Simulation summary

At the DFT-HSE06 level, ZrSn3O8 (Pmmm) shows a computed minimum direct energy gap of 3.36 eV. At the DFT-r2SCAN level, spinel NiCo$_{2}$S$_{4}$ (spin-orbit: if heavy) shows an electrical resistivity of a square nanowire 8 nm wide at 300 K (r2SCAN, with any SOC correction) of 60.3 uOhm cm. At the DFT-r2SCAN level, AgZn$_{2}$GaSe$_{4}$ (I$\bar{4}$2m) shows an E$_{form}$ of -0.69 eV atom⁻¹. At the strained cells' levels (r²SCAN, without spin-orbit coupling) level, Cu4SnP10 (R3m) (temperature: 600, bands: hse06, carriers: electrons, doping: 19) shows a deformation potential constant E$_{1}$ for electrons of 1.9 eV. At the r²SCAN, intrinsic part, bands filled at 300 K level, InBi$_{3}$ (P4/nmm) shows a σ$_{SH}$ (r2SCAN, spin ∥ spin current) of 134 ħ/e S/cm and a r2SCAN SHC of 366 ħ/e S/cm. At the DFT-r2SCAN level, KAgTa2Si4O14 (Cmm2) shows a mean atomic volume of 13.8 Å3/atom. At the DFT (LDA) level, U8TiMo2Ru (Pmmm) shows a mean atomic volume of 17.1 Å3/atom. According to r²SCAN+rVV10, AgCuHgGeSe4 (I-4) has a visible light transmittance of a film 10 nm thick of 57 %, a plasmonic figure of merit −ε′/ε″ at 1064 nm of 0.00, a spectral reflectance at 1064 nm of 34 % and a ΔR between polarizations at 1064 nm of 1 points.